Crystal & Symmetry & Case & Theory & Result & lab value \\
\hline
C3Si5 & R3m & - & DFT (PBE) & ρ 2.920 g/cm3; mean NN distance 1.892 Å; lattice parameter a 3.177 Å; c 34.45 Å; average nearest-neighbor distance at the 4-coordinate C site 1.886 Å & - \\
Al2 C4 Ta3 Zr3 & P3m1 & - & DFT (r2SCAN) & ρ 8.749 g/cm3; mean NN distance 2.357 Å; lattice parameter a 3.225 Å; c 19.35 Å; average nearest-neighbor distance at the 3-coordinate Zr site 2.254 Å & - \\
ordered Rb0.5K0.5O4Br & R3m & - & PBE+D3(BJ) & ρ 2.761 g/cm3; mean NN distance 1.922 Å; lattice parameter a 5.597 Å; c 27.43 Å; average nearest-neighbor distance at the 3-coordinate K site 3.248 Å & - \\
C2 Ge1 Pb3 & P3m1 & - & DFT (PBE) & ρ 8.406 g/cm3; mean NN distance 2.400 Å; lattice parameter a 3.980 Å; c 10.34 Å; average distance from the Pb site to its first coordination shell 2.384 Å & - \\
Al4 Co1 Ni1 Pt2 & Pm & - & DFT (r2SCAN) & ρ 9.690 g/cm3; mean NN distance 2.447 Å; lattice parameter a 5.147 Å; lattice parameter b 3.934 Å; c 5.507 Å; ∠(a, c) of the conventional cell 108.9 ° & - \\
Ti3SiO8 & P2/m & - & DFT (PBE) & ρ 4.142 g/cm3; mean NN distance 1.878 Å; lattice parameter a 4.540 Å; lattice parameter b 2.895 Å; c 9.142 Å; ∠(a, c) of the conventional cell 90.61 ° & - \\
C3 In1 Tl3 & P-6m2 & - & DFT (PBEsol) & ρ 9.333 g/cm3; lattice parameter a 3.870 Å; c 10.48 Å; average distance from the Tl site to its first coordination shell 2.336 Å & - \\
SbGaAs2 & P-4m2 & - & DFT (PBE) & ρ 4.893 g/cm3; mean NN distance 2.597 Å; lattice parameter a 4.193 Å; c 6.588 Å; average nearest-neighbor distance at the 4-coordinate Sb site 2.825 Å & - \\
Ba2 Nb1 O6 Sc1 & P4/mmm & - & DFT (PBE) & ρ 5.902 g/cm3; mean NN distance 2.185 Å; lattice parameter a 4.137 Å; c 8.358 Å; average nearest-neighbor distance at the 4-coordinate Sc site 2.069 Å & - \\
rock-salt sodium bromide & Fm-3m & - & DFT (PBEsol) & ρ 3.282 g/cm3; mean NN distance 2.964 Å; lattice parameter a 5.927 Å; average nearest-neighbor distance at the 6-coordinate Br site 2.964 Å & density = 3.2 g/cm³ (NaCl structure), a = 5.97 Å \\
Ga1 Sb1 Te3 & Cc & - & DFT (PBE) & ρ 5.295 g/cm3; mean NN distance 2.706 Å; lattice parameter a 11.97 Å; lattice parameter b 8.001 Å; c 7.841 Å; ∠(a, c) of the conventional cell 106.4 ° & - \\
C3 Ge5 & P-43m & +1% uniaxial strain parallel to [001] & DFT (PBE) & ρ 5.548 g/cm3; mean NN distance 2.110 Å; minimum first-shell distance around Ge 2.083 Å; d_max from Ge to its first coordination shell 2.295 Å; mean ε_trans -0.255 % & - \\
ordered Ta0.5Nb0.5P & Imm2 & - & DFT (PBE) & ρ 8.735 g/cm3; mean NN distance 2.542 Å; lattice parameter a 3.322 Å; lattice parameter b 6.678 Å; c 5.755 Å; average nearest-neighbor distance at the 6-coordinate P site 2.543 Å & - \\
hcp indium metal & - & - & DFT (PBE) & ρ 6.892 g/cm3; mean NN distance 3.363 Å; lattice parameter a 3.427 Å; c 5.438 Å; minimum In–neighbor distance d_min 3.363 Å & In (face-centred tetragonal, I4/mmm): density = 7.3 g/cm³ (293 K) \\
Zr2NbC & P63/mmc & - & DFT (PBEsol) & ρ 7.066 g/cm3; mean NN distance 2.480 Å; lattice parameter a 3.187 Å; c 15.36 Å; average nearest-neighbor distance at the 12-coordinate Nb site 3.150 Å & - \\
lanthanum hexaboride & Pm-3m & +1.5% isotropic strain within the (001) plane & DFT (PBEsol) & ρ 4.667 g/cm3; mean NN distance 1.866 Å; minimum first-shell distance around B 1.648 Å; d_max from B to its first coordination shell 1.779 Å; out-of-plane strain normal to (001) -0.159 % & LaB6 (Pm-3m): density = 4.68 g/cm³ (single crystal, grown in Al flux) \\